Simulation summary

## α-quartz silicon(IV) oxide, magnesium–aluminum defect pair (Mg_Si–Al_Si)
HSE06 results
remark: the host may rearrange around Al_Si–Mg_Si(+2); the host may rearrange around Mg_Si(+1); a lower state of Mg_Si(+1) may be missing
association energy for (Al_Si–Mg_Si)²⁺ formed from Al_Si¹⁺ + Mg_Si¹⁺ (positive if bound): 1.99 eV

## indium monophosphide (InP), hydrogen–cadmium defect pair (Hᵢ–Cd_In)
HSE06 results
association energy for Fermi energy at the valence band edge (positive if bound): 0.82 eV
association energy for Fermi energy at mid-gap (positive if bound): 0.82 eV
association energy for Fermi energy at the conduction band edge (positive if bound): 0.77 eV
association energy for neutral defects (positive if bound): 2.17 eV